Calculated properties

## Mn3Ga (P63/mmc), (0001) surface, 6.1 Å film
PET-OMat-S (machine-learned potential) results
surface formation energy: 1.7 J m⁻²

## Mg4AlSb (R-3m), (11-20) surface, 9.4 Å film
DFT-PBEsol results
surface formation energy: 0.6 J m⁻²

## monoclinic HfTiGeSi3 (No. 5), (100)-oriented surface, 4.3 Å thick layer
SevenNet-l3i5 (machine-learned potential) results
surface formation energy: 1.5 J m⁻²

## half-Heusler ScNiSb, (110)-oriented surface, 8.5 Å thick layer
DFT-PBEsol results
surface formation energy: 1.6 J m⁻²